## BaCa2Sb2 (P-3m1)
r2SCAN+rVV10 results
bulk modulus: 33 GPa